HoAgSe2 (P212121): calculated and measured properties

### Density
| source | value | notes |
|---|---|---|
| r2SCAN | 7.28 g/cm³ | calculated |
| r2SCAN+rVV10 | 7.43 g/cm³ | calculated |
| expt. | 7.17 g/cm³ | orthorhombic, AgErSe2 type, X-ray |